Calculated properties

baddeleyite-type TaNO, (001)-oriented surface, 5.1 Å film by SevenNet-l3i5 (machine-learned potential) => surface energy per unit area 1.18 J/m2
Co2PdNi (space group Pmmm), (110) surface, 6.2 Å film by PBEsol => surface energy per unit area 2.05 J/m2
ScGaN2 (space group R-3m), (11-20)-oriented surface, 6.2 Å film by LDA (remark: doubtful: it includes the strain energy of another functional's geometry) => surface energy per unit area 2.30 J/m2
In2Al3AsSb4 (space group R3m), (11-20)-oriented surface, 8.9 Å film by MACE-MPA-0 (machine-learned potential) => surface energy per unit area 0.40 J/m2
CoWP (space group Pnma), (100) surface, 11.6 Å film by rev-vdW-DF2 (remark: doubtful: it includes the strain energy of another functional's geometry) => surface energy per unit area 3.24 J/m2
PbCdSSe (space group R3m), (11-20) surface, 4.0 Å film by SevenNet-0 (machine-learned potential) => surface energy per unit area 0.07 J/m2
hcp Cu, (11-20)-oriented surface, 7.7 Å film by LDA (remark: doubtful: it includes the strain energy of another functional's geometry) => surface energy per unit area 2.06 J/m2 [experimental value: Cu (Fm-3m): mean surface energy 1.67 J/m²]
Rb2SiBrI5 (space group I4mm), (100)-oriented surface, 11.8 Å film by r2SCAN => surface energy per unit area 0.10 J/m2